Computed values

According to HSE06 on r2SCAN+rVV10 geometries, a free-standing (001) slab of tetragonal (P42/nmc) HfO₂ with 6 cation layers (indexed with a = 3.6 Å, b = 3.6 Å, c = 5.2 Å, coverage of 1 NH₃ per 25 Å² on each surface) (remark: not checked against measurements) has a parent-crystal ΔE vs. bulk monoclinic (P21/c) of 154.7 meV per cation.

According to PBEsol on r2SCAN+rVV10 geometries, a free-standing (101) film of 2 cation layers cut from tetragonal (P42/nmc) ZrO2 (indexed on a 3.6 × 3.6 × 5.2 Å cell, in-plane lattice relaxed, with areas as cut, bare) (remark: not checked against measurements) has a parent-crystal ΔE vs. bulk monoclinic (P21/c) of 78.7 meV per cation.

According to PBEsol on r2SCAN+rVV10 geometries, an unsupported 5-cation-layer (111) slab cleaved from ferroelectric o-Hf₀.₅Zr₀.₅O₂ (Pca21) (polar c axis, layer-by-layer Hf/Zr ordering, 4 adsorbed H₂O per face per 45 Å² surface unit cell) (remark: not checked against measurements) has a parent-crystal ΔE vs. bulk monoclinic (P21/c) of 55.2 meV per cation.